Compound  Symmetry  Method  Result
orthorhombic LiGe4P3  Amm2, no. 38  PBE  density 3.76 g/cm³; energy above competing phases 45 meV/atom; cohesive energy 3.50 eV/atom; states at Fermi level 0.049 per eV per atom
TaON  I41md  r2SCAN  density 8.91 g/cm³
cubic MnSc2O4  Fd-3m, no. 227  r²SCAN+U  density 4.01 g/cm³; energy above competing phases 0 meV/atom
Li3InCl6  C2/m  r²SCAN+rVV10  density 2.87 g/cm³; energy above competing phases 24 meV/atom; cohesive energy 3.37 eV/atom